Computed values

With DFT (PBE), we obtain for the (110) surface of PtSn4 in Ccce (8.4 Å film) (remark: doubtful: it includes the strain energy of another functional's geometry) a surface energy per unit area of 0.58 J m-2.
With DFT (PBEsol), we obtain for the N_C defect in 211 MAX phase V2AlC (substitution level 1/8) a substitution energy of -1.43 eV.
With DFT (PBE), we obtain for the (100) surface of YSc2In2N5 in C2/m (9.5 Å film) an average nearest-neighbor distance of 2.198 Å, a film thickness measured between the outermost atomic centers of 8.166 Å and a minimum atomic pair distance r_min of 2.031 Å.
With DFT (PBEsol), we obtain for the S_N defect (site 1 of 2) in Hf2CN in P2/m (substitution level 1/6) a substitution energy of 2.30 eV.
Calculations on HfZrBr8 in P2 with PBE+D3(BJ) yield a theoretical E_gap of 2.78 eV.
Calculations on InGaN2 in Pmc21 with DFT (PBE) yield an atomic volume of 13.8 Å³/atom.
With DFT (PBE), we obtain for the (11-20) surface of VNbCN in P3m1 (4.3 Å film) an average DOS within approximately ±0.2 eV of the Fermi level of 0.756 states/eV per atom.
Calculations on the (010) surface of MgCd2Zn2Te5 in Imm2 (8.9 Å film) with DFT (PBEsol) yield an IP of 5.31 eV.